First-principles data

Task: estimate the PBE0-D3(BJ) result for the gas-phase reaction ZnHMe → ZnMe + H.
Answer: bond dissociation enthalpy at 298 K 317.2 kJ/mol and reaction entropy at 298 K and 1 bar 116 J/(mol K)

Task: estimate the HSE06 on r2SCAN geometries result for an O atom (bonded to 1 In and 2 Zn; 3.65 Å from the defect) at an O vacancy holding one H (charge +1; as H on metal; the missing O was bonded to 1 In, 1 Ga and 2 Zn; nearest metals Ga at 1.7 Å, In at 2.2 Å, Zn at 2.9 Å, Zn at 3.0 Å and Zn at 3.0 Å) in amorphous oxide with a metal composition of In:Ga:Zn = 3:1:2 (remark: such values missed their lab check; a learned potential made the glass; includes a lasting rearrangement of the glass).
Answer: quadrupole coupling C_Q of ¹⁷O 2.63 MHz

Q: What does PBEsol give for B3-type GaN with cation-site occupancies of 16.7% Ca and 16.7% Ge (zero external stress, random alloy modelled by one Ga$_{32}$Ca$_8$Ge$_8$N$_{48}$ SQS) (remark: not checked against measurements)?
A: The lattice constant a is 4.606 Å.

Task: estimate the r2SCAN+rVV10 result for antipolar orthorhombic (Pbca) Hf$_{0.5}$Zr$_{0.5}$O$_2$ doped with 12.5 cat.% Bi, charge-compensated by oxygen vacancies on 3.12% of the O sites (zero external stress, random alloy modelled by one Hf$_{14}$Zr$_{14}$Bi$_4$O$_{62}$ SQS) (remark: not checked against measurements).
Answer: energy relative to the polar Pca21 phase -0.9 meV per formula unit

Q: What does ωB97X-D3(BJ) give for gaseous PdI2⁺ (doublet, rearranged, cation of: palladium diiodide)?
A: The shortest Pd-I distance is 2.625 Å and the I-Pd-I angle is 61 degrees.

Q: What does RPBE//rev-vdW-DF2 give for *SiI$_3$N(CH$_3$)$_2$ → *N(CH$_3$)$_2$ + *SiI$_3$ on the Si-terminated (10$\bar{1}$2) facet of TaSi$_2$ (remark: only an estimate, as no saddle converged; further bonds break past the saddle; the reactant is unbound in this method, so this means little)?
A: The activation barrier from the adsorbed reactant is 0.22 eV.

Q: What does rev-vdW-DF2//r2SCAN+rVV10 give for the reaction MoOCl4 → MoOCl3* + Cl* at a full inhibitor layer of bis(dimethylamino)dimethylsilane (bound by SiMe2(NMe2)2 → SiC6H17N2* + ½ H2; 2.0 per nm²) on bare Mo(110) (1.54 nm² cell) (remark: not checked against measurements; a product has no bond to the surface, and might desorb; the inhibitors move aside, over an unknown barrier)?
A: The reaction energy (from the separated reactants to the adsorbed products) is -2.84 eV.

Q: What does r2SCAN+rVV10 give for a substrate-free SnO$_2$ film (tetragonal rutile, P42/mnm) with (110) orientation and 4 layers of cations (ε$_∥$ = +2% (biaxial), no surface passivation) (remark: not checked against measurements)?
A: The effective coordination number in cation layer 1 (counted from the surface, mean of both faces) is 5.3 and the effective coordination number in cation layer 2 (counted from the surface, mean of both faces) is 6.0.

Q: What does LAK on r2SCAN geometries give for an O atom (bonded to 2 Ga and 1 Zn; 3.63 Å from the defect) at an O vacancy holding two H (charge +2; as one H on metal and a hydroxyl; the missing O was bonded to 2 In and 2 Zn; nearest metals Zn at 1.7 Å, Zn at 1.9 Å, In at 2.9 Å, In at 3.4 Å and Ga at 3.5 Å) in amorphous InGaZnO4 (cooled at 270 K/ps) (remark: such values missed their lab check; a learned potential made the glass; includes a lasting rearrangement of the glass)?
A: The quadrupole coupling C_Q of ¹⁷O is 5.27 MHz.

Q: What does RPBE//rev-vdW-DF2 give for *SiH$_3$CH$_3$ → *CH$_3$ + *SiH$_3$ on the Si-terminated (110) facet of Mo$_3$Si?
A: The activation barrier from the adsorbed reactant is 0.99 eV and the energy of the transition state relative to the gas-phase reactant is 0.24 eV.

Task: estimate the r2SCAN-D4//ωB97X-D3(BJ) result for the dissociation of GeCl$_3$(OCH$_2$CF$_3$) into GeCl$_2$(OCH$_2$CF$_3$) and Cl in the gas phase (remark: not checked against measurements).
Answer: bond dissociation energy at 0 K 3.70 eV

Task: estimate the B2GP-PLYP-D3(BJ)//ωB97X-D3(BJ) result for gas-phase negative ion formation via e⁻ + BiF$_4$ → BiF$_3$⁻ + F (remark: not checked against measurements).
Answer: thermochemical threshold energy at 0 K -0.65 eV

Task: estimate the r2SCAN result for an O atom (bonded to 1 In, 1 Ga and 1 Zn; 3.61 Å from the defect) at interstitial H (charge +1; as a hydroxyl; nearest metals In at 2.5 Å, In at 2.7 Å, Ga at 3.0 Å, In at 3.2 Å and In at 3.3 Å) in amorphous oxide with a metal composition of In:Ga:Zn = 1:4:1 (remark: such values missed their lab check; a learned potential made the glass).
Answer: quadrupole coupling C_Q of ¹⁷O 4.49 MHz and field-gradient asymmetry η 0.49

Task: estimate the PBEsol result for antipolar o-ZrO$_2$ (Pbca) with Ce substituted at 6.25% of the cation sites (film constrained in plane to the (001) net of the polar phase, biaxially strained by +1%, own lowest-energy orientation, alloy modeled by one Zr$_{30}$Ce$_2$O$_{64}$ SQS) (remark: not checked against measurements).
Answer: shortest edge of the pseudocubic cell 5.011 Å, middle edge of the pseudocubic cell 5.128 Å and longest edge of the pseudocubic cell 5.326 Å

Q: What does r2SCAN+rVV10 give for a surface O atom (bonded to H and Si, and to Hf of the adsorbate; level with the adsorbate-free surface's top heavy atom) beside the adsorbed product of the step O-H* + Hf(OMe)4 → O-Hf(OMe)3* + MeOH on α-cristobalite SiO$_2$(101) surface with 4.9 single silanol groups per nm² (adsorbate coverage of 0.61 per nm²) (remark: the product may have lower forms)?
A: The bond length O-H is 0.97 Å, the bond length O-Si is 1.66 Å and the bond length O-Hf (to the adsorbate) is 2.35 Å.

Q: What does HSE06 give for F on O's site in amorphous In-Ga-Zn oxide (In:Ga:Zn = 2:2:1) (at an O site originally bonded to In at 2.05 Å, In at 2.07 Å, In at 2.14 Å, Fermi level at the conduction band minimum, against ½F2 and ½O2) (remark: a learned potential made the glass; not checked against measurements; one site in one model)?
A: The formation energy (charge +1) is -1.03 eV.

Task: estimate the B2GP-PLYP-D3(BJ)//ωB97X-D3(BJ) result for the gas-phase dissociative electron attachment e⁻ + AlMe2(nPr) → AlMe(nPr)⁻ + CH3 (remark: not checked against measurements).
Answer: thermochemical threshold energy at 0 K 2.57 eV

Task: estimate the rev-vdW-DF2 on r2SCAN+rVV10 geometries result for single calcium adatom on suspended monolayer GaSe without defects (remark: not checked against measurements).
Answer: barrier to pass through the sheet from where it lands 1.54 eV

Task: estimate the r2SCAN+rVV10 result for HfCl4 adsorbed on native oxide of molybdenum, modeled as amorphous MoO$_3$ with 4.1 OH per nm² (1.46 nm² supercell) (remark: not checked against measurements; one patch of a glass that a learned potential made).
Answer: molecular adsorption energy (negative if bound) -1.16 eV

Task: estimate the r2SCAN+rVV10 result for bis(2,4-dimethylpentadienyl)ruthenium adsorbed on a full inhibitor layer of acetic acid (bound by AcOH + NH2* → C2H3O2* + NH3; 4.3 per nm²), less one molecule per cell, on NH$_2$/NH-terminated amorphous Si$_3$N$_4$ (4.3 NH$_2$/nm², 4.3 NH/nm²) (1.16 nm² supercell) (remark: one patch of a glass that a learned potential made; the slab has a lower form).
Answer: shortest distance from the molecule's H to an inhibitor's O 2.32 Å, height of the precursor's Ru above the undisturbed layer's top heavy atom 1.3 Å and net Bader charge of the adsorbed molecule 0.03 e

Q: What does PBEsol give for the band of the bend of OH bonded to two Al (the 2nd highest in wavenumber of 6 such; one mode per cell) on a-Al$_2$O$_3$ (7.2 OH/nm²) (cell area 1.1 nm²) (remark: not checked against measurements; one small patch, and a learned potential made the glass; rough, from few k-points)?
A: The infrared intensity (per cell, summed over both in-plane directions) is 200 km/mol.

Task: estimate the ωB97X-D3(BJ) result for the vapor-phase conversion of SiCl$_4$ and AlH$_3$ into SiHCl$_3$ and AlH$_2$Cl by exchange of ligands.
Answer: transition-state entropy at 298 K and 1 bar (relative to the separated reactants, singlet path, step 2 of 2) -137.2 J/(mol K) and zero-point contribution to the transition-state enthalpy (relative to the separated reactants, singlet path, step 2 of 2) 13.0 kJ/mol

Task: estimate the PBEsol (partly with r2SCAN force constants) + T-matrix and Boltzmann transport result for a substitutional Sn atom in Si (silicon) (N$_{defect}$ = 1E+20 cm-3, zero defect charge) (remark: the same calculation in r2SCAN missed its lab check).
Answer: reduction of the lattice thermal conductivity at 300 K 51 % and added thermal resistivity at 300 K 8.0 m K/kW

Task: estimate the r2SCAN result for a Si dopant on a Hf site next to a F dopant on an O site in ferroelectric orthorhombic hafnium oxide (minimum-energy configuration at every charge state) (remark: not checked against measurements).
Answer: lowest principal value of the elastic dipole (positive if it expands the crystal) (charge -1, Fermi level at the valence band top) 9.1 eV, middle principal value of the elastic dipole (positive if it expands the crystal) (charge -1, Fermi level at the valence band top) 12.1 eV and highest principal value of the elastic dipole (positive if it expands the crystal) (charge -1, Fermi level at the valence band top) 17.9 eV